Er2TeSe (R-3m)
functional: r2SCAN+rVV10, from the optical spectrum
plasma energy of the free electrons: 3.38 eV

NiZr2N2 (I4/mmm, No. 139)
functional: r2SCAN, from the optical spectrum
plasma energy of the free electrons: 4.79 eV

Sr2NiSi (P21/m)
functional: r2SCAN, from the optical spectrum
plasma energy of the free electrons: 1.71 eV

TiTaCu (P4/nmm, No. 129)
functional: r2SCAN, from the optical spectrum
plasma energy of the free electrons: 5.24 eV

CaSc3AsSe3 (Pm-3m, No. 221), wavelength: 555, thickness: 200
functional: PBEsol, from the optical spectrum
plasma energy of the free electrons: 4.36 eV

La3SnO2 (I4/mmm)
functional: r2SCAN, from the optical spectrum
plasma energy of the free electrons: 3.11 eV

Y4ZrN5 (I4/m, No. 87)
functional: r2SCAN, from the optical spectrum
plasma energy of the free electrons: 4.03 eV

TmNi6Ge6 (Immm)
functional: r2SCAN, from the optical spectrum
plasma energy of the free electrons: 3.35 eV

CrTi3Te6 (R-3, No. 148)
functional: r2SCAN, from the optical spectrum
plasma energy of the free electrons: 1.43 eV

Th2Rh2Hg (P4/mbm, No. 127)
functional: r2SCAN, from the optical spectrum
plasma energy of the free electrons: 3.91 eV

SrMg3Ga2 (C2/m, No. 12)
functional: r2SCAN, from the optical spectrum
plasma energy of the free electrons: 3.84 eV

HfPd (Cmcm)
functional: r2SCAN, from the optical spectrum
plasma energy of the free electrons: 3.61 eV

PaAs2 (P4/nmm, No. 129)
functional: r2SCAN+rVV10, from the optical spectrum
plasma energy of the free electrons: 3.84 eV

Nb3NiSi3 (C2/m, No. 12)
functional: r2SCAN, from the optical spectrum
plasma energy of the free electrons: 2.84 eV

MgPd5Te (P4/mmm, No. 123), wavelength: 500, thickness: 10
functional: r2SCAN, from the optical spectrum
plasma energy of the free electrons: 3.38 eV

Ti3Nb2B6 (Cmmm, No. 65)
functional: r2SCAN, from the optical spectrum
plasma energy of the free electrons: 4.21 eV